Computed values

* chalcopyrite CuAlSe2 [I-42d, no. 122]: DD-RSH-CAM with spin-orbit coupling calculated band gap 2.97 eV; vs experimental value: band gap = 2.67 eV (chalcopyrite, 298 K)
* BeO [P42/mnm]: DD-RSH-CAM calculated band gap 11.34 eV; vs experimental value: BeO (P63mc): band gap = 10.6 eV